Simulation summary

[optB88-vdW//rev-vdW-DF2] *CH4 → *CH3 + *H on Ru(0001) predosed with iodine to 5.9 atoms nm⁻², in-plane cell area 1.02 nm² (remark: not checked against measurements): reaction energy (each species adsorbed separately) = 0.36 eV
[RPBE//rev-vdW-DF2] reaction Mo(C6H6)2* + O* → Mo(C6H6)* + cyclo[CH(O)CHCHCHCHCH]* on Mo(321) (remark: this method puts whole depositions too far uphill): reaction energy (each species adsorbed separately) = 0.33 eV